DFT results

Au$_2$AlGaSSe$_3$ (P1, no. 1) / PET-MAD-S 1.6 (machine-learned potential) / lowest zone-center optical phonon frequency (negative if imaginary) 44.73 cm⁻¹
Fe$_3$ZnCd$_2$ (P4/mmm, no. 123) / LDA / lowest zone-center optical phonon frequency (negative if imaginary) 79.40 cm⁻¹
AgInSn (F$\bar{4}$3m, no. 216) / vdW-DF3-opt1 / lowest zone-center optical phonon frequency (negative if imaginary) 66.33 cm⁻¹
AgLi$_2$LaBi$_2$ (P$\bar{3}$m1, no. 164) / optB86b-vdW / lowest zone-center optical phonon frequency (negative if imaginary) 38.80 cm⁻¹
Fe$_7$Pt$_3$PdNi$_3$ (P4mm, no. 99) / r²SCAN / lowest zone-center optical phonon frequency (negative if imaginary) 34.58 cm⁻¹
SnGe$_2$Si$_3$N$_8$ (Cc, no. 9) / GGA-PBEsol / lowest zone-center optical phonon frequency (negative if imaginary) 98.93 cm⁻¹ / one-third of the trace of the high-frequency dielectric tensor 4.898 / long-wavelength index of refraction (isotropic average) 2.213
TaWRhNi$_5$ (Amm2, no. 38) / MACE-MPA-0 (machine-learned potential) / lowest zone-center optical phonon frequency (negative if imaginary) 76.31 cm⁻¹
Sn$_3$SeTe$_2$ (P$\bar{3}$m1, no. 164), using the Pb$_3$SeTe$_2$ cell parameters / r²SCAN / lowest zone-center optical phonon frequency (negative if imaginary) -76.65 cm⁻¹
TaMnCu$_6$ (P4/mmm, no. 123) / rVV10 / lowest zone-center optical phonon frequency (negative if imaginary) -63.46 cm⁻¹
PtAu$_8$ (I4/mmm, no. 139) / GGA-PBEsol / lowest zone-center optical phonon frequency (negative if imaginary) 73.38 cm⁻¹
Fe$_8$Co$_3$Pt$_2$Ni$_3$ (Amm2, no. 38) / PET-OMat-S (machine-learned potential) / lowest zone-center optical phonon frequency (negative if imaginary) 70.88 cm⁻¹
HfAl$_2$Ta$_6$C$_6$ (Immm, no. 71) / PET-MAD-S 1.6 (machine-learned potential) / lowest zone-center optical phonon frequency (negative if imaginary) 97.46 cm⁻¹